Simulation summary

| Formula | Symmetry | System | Functional | Computed bandgap [eV] |
|---|---|---|---|---|
| LaAg$_{2}$Zn | - | slab cut parallel to the (11$\bar{2}$0) plane, about 11 Å thick (on the ordered crystal's own axes), with Cu for the outermost Ag | hybrid DFT (HSE06) | 0.0 |
| SrTcO3 | C2/m | (110) surface, 10.4 Å film | hybrid DFT (HSE06) | 1.7 |